orthorhombic Pd₂GeSi (space group Pmn2₁)
functional: PET-OMAD-S (machine-learned potential)
remark: without LO-TO splitting
highest optical phonon frequency at Γ: 361 cm^-1

Ga2CO (space group P3m1)
functional: MACE-MPA-0 (machine-learned potential)
remark: without LO-TO splitting
highest optical phonon frequency at Γ: 572 cm^-1

monoclinic InGaSeTe (space group C2)
functional: MACE-MPA-0 (machine-learned potential)
remark: without LO-TO splitting
highest optical phonon frequency at Γ: 221 cm^-1

monoclinic SnPtS₂Se₂ (space group Pm)
functional: PBE+D3(BJ)
remark: without LO-TO splitting
highest optical phonon frequency at Γ: 308 cm^-1

Zn2SiO4 (space group Pbam)
functional: SevenNet-0 (machine-learned potential)
remark: without LO-TO splitting
highest optical phonon frequency at Γ: 770 cm^-1

orthorhombic Ti₂CrN₃ (space group Immm)
functional: PET-OMat-S (machine-learned potential)
remark: without LO-TO splitting
highest optical phonon frequency at Γ: 582 cm^-1

orthorhombic PtPdGe₂ (space group Pmc2₁)
functional: PET-OMat-S (machine-learned potential)
remark: without LO-TO splitting
highest optical phonon frequency at Γ: 234 cm^-1

monoclinic Co₂AgCu₄ (space group C2/m)
functional: EAM (force field)
remark: without LO-TO splitting
highest optical phonon frequency at Γ: 256 cm^-1

InGa2Sb3 (space group P3m1)
functional: PET-OMat-S (machine-learned potential)
remark: without LO-TO splitting
highest optical phonon frequency at Γ: 201 cm^-1

Ga2AlPAs2 (space group Imm2)
functional: PET-MAD-S 1.6 (machine-learned potential)
remark: without LO-TO splitting
highest optical phonon frequency at Γ: 406 cm^-1

tetragonal KLaTi₂O₆ (space group I-42m)
functional: MACE-MPA-0 (machine-learned potential)
remark: without LO-TO splitting
highest optical phonon frequency at Γ: 784 cm^-1

monoclinic Sn₂GeSe₆ (space group C2/m)
functional: PET-OMat-S+D3(BJ) (machine-learned potential)
remark: without LO-TO splitting
highest optical phonon frequency at Γ: 252 cm^-1